Ta2Hf2C3N (space group Pmmm), neutral vacant Ta site (Va_Ta), 32-atom cell, from the pure elements by r²SCAN → formation energy 3.76 eV
NbO2I (space group Pnma) by HSE06+D3(BJ) → calculated band gap 1.71 eV
Sr-Zn-Sn compound Sr3Zn2Sn2 (space group Immm), (100) face, 11.4 Å film by HSE06 → density of states within about 0.2 eV of the Fermi level 0.515 states/eV per atom
Al10As8BiP (space group P-4) by GFN1-xTB (tight binding) → volume 22.9 Å³ per atom
SrV4O10 (space group P-1), Pd substituting for V (site 2 of 4), 1 in 8 by PBEsol (remark: doubtful: the moment doesn't fit the electron count, so bands are partly filled on this k-mesh) → net spin moment of the cell 1.668 μB, largest spin moment on one atom 0.406 μB
Sc-Ru-Co compound Sc4Ru3Co (space group I4/mmm), neutral H interstitial defect (H_i), 32-atom cell, from the pure elements by MACE-MPA-0 (machine-learned potential) → formation energy -0.85 eV
Sn2Ge2S3Se5, In-for-Ge substitution (In_Ge) (next to 2 S and 4 Se) in a sheet, 1 in 4 by PBEsol+D3(BJ) (remark: doubtful) → work function 6.17 eV
Ti-In-Ga compound Ti2InGa (space group P4/mmm), Hf-for-Ti substitution (Hf_Ti), 1 in 16 by PBEsol → density of states within about 0.4 eV of the Fermi level 0.741 states/eV per atom
Sc-Ru-In compound Sc3Ru2In3 (space group P31m) by LDA+SOC → density of states within about 0.4 eV of the Fermi level 0.725 states/eV per atom
titanium nitride (Ti5N) (space group C2/c) by PBEsol → formation energy -0.71 eV per atom
Mg-Au-Ag-Al compound Mg2Au4AgAl (space group R-3m), (11-20) face, 9.1 Å film by HSEsol (remark: doubtful: it includes the strain energy of another functional's geometry) → surface energy 1.04 J/m²
Ta5W3 (space group R32) by PBEsol → density of states within about 0.4 eV of the Fermi level 0.986 states/eV per atom, energy of mixing from W and Ta in the Pm-3n structure 11.21 meV/atom
NaAlSe2 (space group I-42d), neutral Se vacancy, 32-atom cell, from the pure elements by PET-OMat-S (machine-learned potential) → formation energy 2.94 eV
Ca-Au-Ag-In compound CaAuAgIn (space group F-43m), (110) face, 4.9 Å film by r2SCAN+rVV10 (remark: doubtful: it includes the strain energy of another functional's geometry) → surface energy 0.82 J/m²
rock-salt ScN (space group Fm-3m), Re-for-Sc substitution (Re_Sc), 6.25% Re by rMS-RPBEl → density of states within about 0.4 eV of the Fermi level 0.131 states/eV per atom, spin polarisation near the Fermi level -25.33 %, net spin moment of the cell 2 μB, largest spin moment on one atom 1.255 μB
Ta-Nb-W-Mo compound Ta2Nb2W7Mo (space group P3m1), neutral vacant W site (Va_W) (next to 4 Ta and 4 W), 36-atom cell by PBEsol → density of states within about 0.4 eV of the Fermi level 0.582 states/eV per atom
lithium tin bromide (LiSnBr3) (space group Cmc2_1), isolated sheet, 1 layer by LDA → ionization energy 6.65 eV
sodium lanthanum hafnium oxide (NaLaHf2O6) (space group Imm2), neutral F interstitial defect (F_i), 30-atom cell, from the pure elements by SevenNet-0 (machine-learned potential) → formation energy -0.96 eV
gold indium antimonide (Au4InSb3) (space group Cm) by TM → density of states within about 0.4 eV of the Fermi level 0.401 states/eV per atom
SnGe3Si9C (space group Cm) by BEEF-vdW (remark: doubtful: it includes the strain energy of another functional's geometry) → energy of mixing from Ge4Si9C and Sn4Si9C in the Cm structure 10.84 meV/atom
Ti-Cu-Al compound TiCuAl4 (space group I4/mmm), Zr-for-Ti substitution (Zr_Ti), 1 in 4 by PBEsol+DMFT → largest lasting moment of a d shell in the paramagnet 0.416 μB, largest instantaneous moment of a d shell 1.707 μB
Mn-Pt-Ni compound MnPt2Ni9, (0001) slab, about 12 Å thick ({111} on the underlying cubic axes) by HSE06 → magnetic moment 1.06 μB per atom
YBr3 (space group R-3), sheet, 2 layers by r2SCAN+D3(BJ) → electron effective mass 1.25 electron masses
Ga4P3Sb (space group I-42m), S-for-P substitution (S_P) (site 2 of 2), 1 in 12 by HSE06 → calculated widest gap near the Fermi level 1.532 eV, calculated gap between filled and empty levels 0.000 eV